{"compound": "barium magnesium telluride (BaMgTe2)", "space_group": "R3m", "method": "DFT-LDA", "calculated band gap [eV]": 1.4}
{"compound": "Hf3GeO8", "space_group": "Pmmm", "method": "DSH", "calculated band gap [eV]": 4.4}